Calculated properties

Crystal  Symmetry  System  Functional  Remark  Result
Hf1 S5 Te1 Zr2  P1  biaxially strained by +2% in the (001) plane, cell otherwise fixed  optPBE-vdW  doubtful  average electron effective mass 0.74 m_0
FeCo2Ga4  I4/mmm  +2.4% biaxial strain in the (001) plane  GGA-PBEsol  -  mean density of states in a window of roughly ±0.2 eV centred on E$_{F}$ 0.544 states/eV per atom; maximum spin magnetic moment on a single atom 0.642 μB; strain energy per atom 7.791 meV/atom; average in-plane stress (σ$_{xx}$ + σ$_{yy}$)/2 (tensile > 0) 4.588 GPa